Computed values

Compound & Symmetry & Functional & Result \\
\hline
TiAl3 & P63/mmc & r2SCAN meta-GGA & ħΩ_p 4.5 eV; root-mean-square Fermi velocity 0.48 ×10⁶ m/s; N(EF) for both spins 0.54 per eV per atom; Eliashberg coupling constant λ 0.42; electron-phonon coupling parameter for transport 0.44; phonon energy at 50% of the integrated transport EPC strength λtr 26 meV \\
Sr3In5 & Cmcm & r2SCAN meta-GGA & ħΩ_p 2.6 eV; root-mean-square Fermi velocity 0.52 ×10⁶ m/s; Allen–Dynes logarithmically averaged phonon energy 10 meV; coupling-weighted RMS phonon energy 12 meV; Eliashberg function moment 2∫ω α²F(ω) dω 31 meV²; phonon energy at 50% of the integrated e-ph coupling strength λ 11 meV \\
LuMg2 Laves phase & - & r2SCAN meta-GGA & ħΩ_p 4.0 eV; root-mean-square Fermi velocity 0.43 ×10⁶ m/s; N(EF) for both spins 0.79 per eV per atom; Eliashberg coupling constant λ 0.32; electron-phonon coupling parameter for transport 0.33; phonon energy at 50% of the integrated transport EPC strength λtr 8.9 meV \\
Ti2SbP & P63/mmc & r2SCAN meta-GGA & a-axis plasma energy 2.3 eV; ωp (E ∥ c) 2.2 eV \\
NdNiP & P63/mmc & r2SCAN meta-GGA & a-axis plasma energy 3.5 eV; ωp (E ∥ c) 2.1 eV \\
Cu3Ti-type Cu3Sn & - & r2SCAN meta-GGA & ħΩ_p 7.5 eV; root-mean-square Fermi velocity 1.10 ×10⁶ m/s; N(EF) for both spins 0.25 per eV per atom; Eliashberg coupling constant λ 0.28; electron-phonon coupling parameter for transport 0.30; phonon energy at 50% of the integrated transport EPC strength λtr 13 meV \\
Ho2Au2In & P4/mbm & r2SCAN meta-GGA & ħΩ_p 4.1 eV; root-mean-square Fermi velocity 0.48 ×10⁶ m/s; Allen–Dynes logarithmically averaged phonon energy 7.1 meV; coupling-weighted RMS phonon energy 9.4 meV; Eliashberg function moment 2∫ω α²F(ω) dω 47 meV²; phonon energy at 50% of the integrated e-ph coupling strength λ 7.9 meV \\
NbW6Mo & P4/mmm & r2SCAN meta-GGA & a-axis plasma energy 6.5 eV; ωp (E ∥ c) 6.4 eV \\
Sc8Te & P-62m & r2SCAN meta-GGA & a-axis plasma energy 1.2 eV; ωp (E ∥ c) 3.8 eV \\
Hf6PtAl2 & P-62m & PBEsol+SOC & a-axis plasma energy 1.9 eV; ωp (E ∥ c) 5.8 eV \\
TiGeSb & P4/nmm & PBEsol+SOC & ħΩ_p 3.9 eV; root-mean-square Fermi velocity 0.50 ×10⁶ m/s; N(EF) for both spins 0.43 per eV per atom; Eliashberg coupling constant λ 0.29; electron-phonon coupling parameter for transport 0.31; phonon energy at 50% of the integrated transport EPC strength λtr 22 meV \\
PtSnSi & R-3m & r2SCAN meta-GGA & a-axis plasma energy 7.8 eV; ωp (E ∥ c) 5.5 eV \\